We ran DD-RSH-CAM on interstitial W (Wᵢ) in Zn₄SeS₃ (P4̄3m) (an ordered alloy) (remark: a lower state may be missing; this method missed its lab check on levels) and found that its PL FWHM (300 K, hole capture, initial charge +1) is 0.31 eV. We ran HSE06 on Rh on Zn's site in zinc-blende ZnS (F-43m) and found that its PL FWHM (300 K, hole capture, initial charge -1) is 0.37 eV. When As replacing S (As_S) in Ge₄SeS₃ (P1̄) (an ordered alloy, on the 2i site with 3 Ge neighbours at a mean 2.44 Å) is calculated with DD-RSH-CAM (remark: may be too deep; a charge may not be stable; this method missed its lab check on levels), the free-to-bound emission linewidth at 300 K (electron capture in charge state 0) is 0.24 eV. We ran DD-RSH-CAM on interstitial Ru in MgZnSe2 (P-4m2) (an ordered alloy) (remark: a lower state may be missing; this method missed its lab check on levels) and found that its free-to-bound emission linewidth at 300 K (electron capture in charge state +2) is 0.44 eV. When Mn replacing Al (Mn_Al) in Al₂SbAs (P4̄m2) (an ordered alloy) is calculated with DD-RSH-CAM (remark: this method missed its lab check on levels), the free-to-bound emission linewidth at 300 K (electron capture in charge state 0) is 0.25 eV. When Gd replacing B (Gd_B) in zinc-blende BP (F4̄3m) is calculated with HSE06 (remark: not converged with the cell's size), the free-to-bound emission linewidth at 300 K (electron capture in charge state +1) is 0.23 eV. When interstitial Co (Coᵢ) in 1T-HfS₂ (P3̄m1) is calculated with HSE06 (remark: a lower state may be missing; this method missed its lab check on levels), the PL FWHM (300 K, hole capture, initial charge +1) is 0.37 eV. We ran DD-RSH-CAM on Nb replacing Be (Nb_Be) in wurtzite BeO (P6₃mc) and found that its free-to-bound emission linewidth at 300 K (electron capture in charge state +2) is 0.89 eV. We ran HSE06 on Fe replacing Si (Fe_Si) in Si₂CN₄ (Aea2) (remark: this method missed its lab check on levels) and found that its PL FWHM (300 K, hole capture, initial charge -2) is 0.67 eV. We ran HSE06 on interstitial P in orthorhombic YF3 (Pnma) (remark: a lower state may be missing; this method missed its lab check on levels) and found that its PL FWHM (300 K, hole capture, initial charge 0) is 0.86 eV. When Ga replacing Si (Ga_Si) in ZrSiO₄ (I4₁/amd) is calculated with HSE06 (remark: not checked against measurements), the free-to-bound emission linewidth at 300 K (electron capture in charge state 0) is 0.72 eV. When Au replacing Al (Au_Al) in Al₈SbAs₇ (F4̄3m) (an ordered alloy, on the 16e site with 3 As + 1 Sb neighbours at a mean 2.49 Å) is calculated with DD-RSH-CAM (remark: may be too deep), the free-to-bound emission linewidth at 300 K (electron capture in charge state 0) is 0.20 eV. We ran HSE06 on Cl replacing C (Cl_C) in B₄C (Cm) (on the 2a site with 4 B neighbours at a mean 1.56 Å) and found that its free-to-bound emission linewidth at 300 K (electron capture in charge state +3) is 0.31 eV. When Ir replacing Al (Ir_Al) in YAG (Al₅Y₃O₁₂) (on the 16a site with 6 O neighbours at a mean 1.92 Å) is calculated with DD-RSH-CAM, the free-to-bound emission linewidth at 300 K (electron capture in charge state +1) is 0.74 eV. When interstitial Ru (Ruᵢ) in C-type Dy₂O₃ is calculated with HSE06 (remark: a lower state may be missing; this method missed its lab check on levels), the PL FWHM (300 K, hole capture, initial charge +1) is 0.76 eV. We ran HSE06 on Pt replacing Al (Pt_Al) in AlIn₃As₄ (P4̄3m) (an ordered alloy) (remark: a lower state may be missing) and found that its free-to-bound emission linewidth at 300 K (electron capture in charge state +1) is 0.19 eV. We ran DD-RSH-CAM on Ca replacing In (Ca_In) in Al₃InAs₄ (P4̄3m) (an ordered alloy) (remark: may be too deep; not converged with the cell's size; a lower state may be missing; this method missed its lab check on levels) and found that its free-to-bound emission linewidth at 300 K (electron capture in charge state 0) is 0.28 eV. When Re on Ca's site in CaF2 (Fm-3m) is calculated with HSE06, the free-to-bound emission linewidth at 300 K (electron capture in charge state +2) is 0.77 eV. We ran HSE06 on interstitial Fe (Feᵢ) in anosovite-type Ta₃N₅ (remark: a lower state may be missing; this method missed its lab check on levels) and found that its free-to-bound emission linewidth at 300 K (electron capture in charge state +3) is 0.43 eV. When Rh replacing Li (Rh_Li) in ferroelectric NbLiO₃ is calculated with HSE06, the free-to-bound emission linewidth at 300 K (electron capture in charge state +3) is 0.63 eV. We ran DD-RSH-CAM on Ag replacing Ta (Ag_Ta) in ferroelectric TaLiO₃ and found that its free-to-bound emission linewidth at 300 K (electron capture in charge state -2) is 0.78 eV. When Ru replacing Ba (Ru_Ba) in rhombohedral TiBaO₃ is calculated with HSE06, the free-to-bound emission linewidth at 300 K (electron capture in charge state +2) is 0.67 eV. When interstitial Ru (Ruᵢ) in luzonite AlGa₃As₄ (P4̄3m) (an ordered alloy) is calculated with DD-RSH-CAM (remark: a lower state may be missing; this method missed its lab check on levels), the free-to-bound emission linewidth at 300 K (electron capture in charge state +1) is 0.24 eV. We ran HSE06 on interstitial Mn (Mnᵢ) in CuAu-I AlGaAs₂ (an ordered alloy) (remark: a lower state may be missing; this method missed its lab check on levels) and found that its PL FWHM (300 K, hole capture, initial charge +1) is 0.45 eV.